Computed values

[r²SCAN] Fe3VP4O16 (Pm): magnetization M = 0.12 Bohr magnetons per atom
[GW (G₀W₀@PBEsol)] W2Mo2STe7 (Pm): theoretical energy band gap = 0.91 eV
[WC] Al4NiCoRu2 (R-3m): average DOS within approximately ±0.2 eV of the Fermi level = 0.209 states/eV per atom
[GGA-PBE] InScAl2N4 (P-42m), on the lattice of InGaAl2N4: mean distance to the closest neighbouring atom = 1.947 angstrom, avg. NN distance at the Sc site (4 neighbors) = 2.058 angstrom
[GGA-PBE] vanadium(III) fluoride (R-3c): theoretical density = 3.313 g/cm^3, mean distance to the closest neighbouring atom = 1.947 angstrom, lattice parameter along the a axis = 5.266 angstrom, lattice parameter c = 13.52 angstrom, avg. NN distance at the V site (6 neighbors) = 1.947 angstrom; vs experiment: density = 3.363 g/cm³ (292 K), a = 5.17, c = 13.4 Å (VF3 type)
[PET-OMAD-S (machine-learned potential)] Au2InSb3 (P3m1): formation energy from the elements = 0.14 eV per atom
[GFN1-xTB (tight binding)] gallium arsenide (P6_3/mmc): bulk modulus = 65 GPa; vs experiment: GaAs (phase not stated): bulk modulus = 76.7 GPa (78 K, adiabatic)
[GGA-PBE] beryllium oxide (F-43m), +1.6% biaxial strain parallel to (111): theoretical direct gap Eg,dir = 7.004 eV; vs experiment: unstrained BeO (P63mc): band gap = 10.6 eV